Simulation summary

We ran DD-r²SCAN on Na_Zn–Al_Zn in wurtzite zinc monoxide (ground-state configuration in each charge state) (remark: not checked against measurements) and found that its lowest eigenvalue of the elastic dipole tensor in charge state 0 (positive for lattice expansion) is 0.0 eV, its middle principal value of the elastic dipole tensor P_ij at q = 0 (positive = expands the crystal) is 1.0 eV and its largest eigenvalue of the defect force-dipole tensor at charge 0 (positive when the defect expands the lattice) is 2.4 eV.

We ran r2SCAN meta-GGA on a freestanding [100]-oriented nanowire, 0.96 nm in diameter, of OsAl in Pm3̄m, #221 (16 atoms per unit cell, composition Al₈Os₈, T = 300 K, transport along the wire axis, projected onto atomic spheres) (remark: partly reconstructed from the ideal cut) and found that its fraction of the ballistic conductance carried by undercoordinated atoms is 71.0 %.

When the reaction Me-amd* → CH3CNCH3* + CH3N* on Al/Cu-terminated η2-CuAl(001) (axes b < c < a) (Me-amd: N,N'-dimethylacetamidinate) is calculated with r²SCAN+rVV10//rev-vdW-DF2 (remark: not checked against measurements), the surface reaction energy ΔE, each adsorbate in its own cell is 0.70 eV.

When Tl-doped 4H-SiC (P6₃mc, 1.3×10²¹ cm⁻³, 2.78% of Si sites substituted) (ordered array of neutral impurities on hexagonal (h) sites, 4 nearest-neighbor C, pure host's r2SCAN lattice, local symmetry 3m, spin-orbit coupling neglected) is calculated with LAK on r²SCAN geometries (remark: not checked against measurements; another form is close in energy, and other methods may prefer it; the valence band edge is ill-defined), the calculated average energy above E_V of the second-lowest minority-spin defect band in the gap is 0.47 eV, the calculated onset of the second-lowest minority-spin impurity band within the bandgap above E_VBM is 0.21 eV, the calculated E_max of the second-lowest minority-spin gap-state band above the VB edge is 0.65 eV, the filling of the second-lowest minority-spin impurity band in the gap is 18 %, the percentage of the second-lowest minority-spin in-gap impurity band on Tl is 17 % and the site-projected weight on the neighbors of Tl (second in-gap impurity band from the bottom, minority spin) is 38 %.